Calculated properties

crystal & space group & system & functional & quadrupole coupling eQVzz/h of ²⁷Al [MHz] & net spin on the atom (in its Voronoi cell) [electrons] \\
\hline
α-alumina & R-3c & C$_{\mathrm{Al}}$ center, charge +2, spin 1/2, about C1 symmetry, nucleus: Al with 5 O at 1.80 to 1.93 Å, 1.88 Å from the atom with the most spin & r²SCAN on HSE06 geometries & 5.56 & -0.004 \\